a-SiO₂ with an OH site density of 4.1 sites/nm², reaction O-H* + HfCp2Me2 → O-Hf(C5H5)2Me* + CH4 (HfCp2Me2 = bis(cyclopentadienyl)dimethylhafnium) at a full inhibitor layer of trimethoxy(propyl)silane (bound by Si(nPr)(OMe)3 + H* → SiC5H13O2* + CH4O; 2.8 per nm²), less one molecule per cell,, 10 Pa gas pressure, 1.45 nm² cell | transition-state theory on rev-vdW-DF2//r2SCAN+rVV10 (remark: not checked against measurements; one patch of a glass that a learned potential made; the slab has a lower form; with estimated vibrations) | log10 of the net rate per site in s⁻¹ at 150 °C, ignoring competing reactions: -6.9 | log10 of the net rate per site in s⁻¹ at 250 °C, ignoring competing reactions: -6.2 | log10 of the net rate per site in s⁻¹ at 350 °C, ignoring competing reactions: -5.7
amorphous Si₃N₄ surface with 4.3 NH₂ nm⁻² and 4.3 NH nm⁻², reaction [C2H3O2]* + Mo(PhEt)2 → [C2H3O2]Mo(PhEt)* + PhEt (Mo(PhEt)2 = bis(ethylbenzene)molybdenum) at a full inhibitor layer of acetic acid (bound by AcOH + NH2* → C2H3O2* + NH3; 4.3 per nm²), less one molecule per cell,, 10 Pa gas pressure, 1.16 nm² cell | transition-state theory on rev-vdW-DF2//r2SCAN+rVV10 (remark: not checked against measurements; from a constrained structure, not a true saddle; its edge-sharing tetrahedra may be unusually reactive; one patch of a glass that a learned potential made; the constraint may raise the top; the slab has a lower form; with estimated vibrations) | log10 of the net rate per site in s⁻¹ at 150 °C, ignoring competing reactions: -16.3 | log10 of the net rate per site in s⁻¹ at 250 °C, ignoring competing reactions: -13.8 | log10 of the net rate per site in s⁻¹ at 350 °C, ignoring competing reactions: -12.1